First-principles data

1. a-SiO₂, reaction Si-O + HBr → Si-Br + H-O of one molecule with one Si-O bond, for the bond with the lowest-energy transition state found: r2SCAN on r2SCAN+rVV10 geometries (remark: barely checked against measurements; a learned potential made the glass; probably about 0.2 eV too low, to judge by coupled cluster on molecules) activation energy E_a from the lowest-energy pre-reaction state at the bond 0.89 eV
2. Cl-terminated Si(100)-(2×1), one Cl per dimer atom, etch step Cl(g) → Cl (on its neighbour Si), with the surface's Ge-Si (the named bond) parted (the first reaction of Cl• near the Ge-Si dimer bond of (*Si)2(*SiCl)GeCl; Ge in place of the reacting Si atom), surface unit cell of 1.18 nm²: r2SCAN+rVV10 (remark: this method missed its lab check on barriers; another bond may react more easily; its electronic state is in doubt; semilocal DFT tends to lower or remove radicals' barriers; the etchant has already bound at the start; the path was followed in a higher electronic state; the saddle may be that of another motion) barrier height above an intermediate 0.41 eV